Calculations on GeN8Si4Zr (Pm) with GFN1-xTB (tight binding) (remark: doubtful) yield a mean electron effective mass of 3.40 electron masses.
With revPBE, we obtain for ordered ScIn0.5Ga0.5Al2O6 (P1) a mean electron effective mass of 0.39 electron masses.
With DFT (PBE), we obtain for HgMgS4Se2Zn4 (Cm) a mean electron effective mass of 0.14 electron masses.
With DFT (PBEsol), we obtain for yttrium niobate (P2_1) a mean electron effective mass of 1.46 electron masses.
Calculations on SnGe3O8 (C2/m) with TASK yield a mean electron effective mass of 0.26 electron masses.
Calculations on O4SeTeY4 (Cmmm) with DFT (PBE) (remark: doubtful) yield a mean electron effective mass of 2.34 electron masses.
With DFT (PBE), we obtain for 1T-germanium diiodide a mean electron effective mass of 0.29 electron masses.
Calculations on ordered Zn0.25Cd0.75S0.375Se0.625 (Cm) with DFT (PBE) yield a mean electron effective mass of 0.09 electron masses.
With DFT (PBE), we obtain for ordered Sc0.4In0.2Al0.4N (C2/m) a mean electron effective mass of 0.54 electron masses.
With rev-vdW-DF2, we obtain for a two-dimensional crystal of LiO2Sb (P4mm) (2L) a mean electron effective mass of 0.36 electron masses.
Calculations on ordered InBr0.5I0.5 (Amm2) with DFT (LDA) yield a mean electron effective mass of 0.18 electron masses.
Calculations on a sheet of WMoSe4 (Pmma) (1 layer) with r2SCAN+rVV10 (remark: doubtful) yield a mean electron effective mass of 0.51 electron masses.